DFT results

| Compound | Symmetry | System | Functional | Remark | Result |
|---|---|---|---|---|---|
| AgCu3Al4O8 | R-3m | - | r2SCAN | - | shear modulus 82 GPa; elastic modulus 215 GPa |
| Mo2CCl2 | P-3m1 | - | the single-layer tool (HSE06, on r2SCAN+rVV10's structure) | - | free-standing single-layer band gap calculated with the HSE06 hybrid functional 1.32 eV |
| Nd2O2(CO3) | Cmcm | - | HSE06 | 4f levels left out | calculated E_gap 5.5 eV |
| Hf29Sn18 | R32 | NM calculation | r2SCAN | - | crystal density 11.69 g/cm³; cohesive energy (E_coh) 5.58 eV per atom; D(EF) 0.612 per eV per atom |